First-principles data

We ran RPBE//rev-vdW-DF2 on the reaction CH2N* → CH2* + N* on Al/Rh-terminated RhAl(110) (remark: not checked against measurements) and found that its energy change of the surface reaction, each species adsorbed on its own is 1.12 eV.
We ran r²SCAN ΔSCF on r²SCAN+rVV10 geometries on an O atom (in O4Ru; bonded to Ru, and to Si of the surface) of reacted RuO4 (turned into CH3O4Ru (with CH3 from the slab, on Si)) on amorphous SiO<sub>2</sub> bearing 4.1 silicon-bound CH<sub>3</sub> groups per square nanometer (adsorbed at a surface density of 0.69 × 10¹⁴ per cm²) (remark: not checked against measurements; one small patch, and a learned potential made the glass; other products may be lower) and found that its O 1s CLS vs. Ru-bonded O in gas-phase RuO<sub>4</sub> is -2.33 eV, its O 1s initial-state shift vs. Ru-bound O in RuO<sub>4</sub>(g) is -2.11 eV and its O 1s BE shift due to final-state effects, referenced to O bound to Ru in RuO<sub>4</sub> vapor is -0.22 eV.